First-principles data

We ran B2GP-PLYP-D3(BJ)//ωB97X-D3(BJ) on the gas-phase dissociative electron attachment e⁻ + TeCl(NHtBu) → Te(NHtBu) + Cl⁻ (remark: not checked against measurements) and found that its thermochemical threshold energy at 0 K is -0.81 eV.

We ran PBE0-D3(BJ)//ωB97X-D3(BJ) on the gas-phase ion-pair formation e⁻ + YCl2(NEt2) → YCl2⁻ + NEt2⁺ (rearranged) + e⁻ (remark: not checked against measurements) and found that its thermochemical threshold energy at 0 K is 7.48 eV.

When the gas-phase dissociative electron attachment e⁻ + SeCl(NHtBu) → Se(NHtBu)⁻ + Cl is calculated with B2GP-PLYP-D3(BJ)//ωB97X-D3(BJ) (remark: not checked against measurements), the thermochemical threshold energy at 0 K is 1.16 eV.

When the gas-phase dissociative electron attachment e⁻ + Mo(NCMe)2 → Mo(NCMe)⁻ + MeCN (NCMe: acetonitrile) is calculated with B2GP-PLYP-D3(BJ)//ωB97X-D3(BJ) (remark: not checked against measurements; a ground state's spin is unsure), the thermochemical threshold energy at 0 K is 1.36 eV.